Computed values

According to DFT-r2SCAN, ScWMn (space group Imma) has a states at the Fermi level per eV per atom of its element (Sc 3d) of 0.78, a states at the Fermi level per eV per atom of its element (W 5d) of 0.55 and a states at the Fermi level per eV per atom of its element (Mn 3d) of 0.68. According to DFT-r2SCAN, Ti₄ZnGa₃ (space group Fmmm) has a states at the Fermi level per eV per atom of its element (Ti 3d) of 1.12, a states at the Fermi level per eV per atom of its element (Zn 3d) of 0.018, a states at the Fermi level per eV per atom of its element (Ga 4s) of 0.007 and a states at the Fermi level per eV per atom of its element (Ga 4p) of 0.19. According to DFT-r2SCAN, ZrCo₆Ga₆ (space group Immm) has a states at the Fermi level per eV per atom of its element (Zr 4d) of 0.41, a states at the Fermi level per eV per atom of its element (Co 3d) of 0.36, a states at the Fermi level per eV per atom of its element (Ga 4s) of 0.011 and a states at the Fermi level per eV per atom of its element (Ga 4p) of 0.078. At the r2SCAN+rVV10 level, Cs₁₂O₃Cl₅ (space group P-62m) shows a states at the Fermi level per eV per atom of its element (O 2p) of 0.012 and a states at the Fermi level per eV per atom of its element (Cl 3p) of 0.003.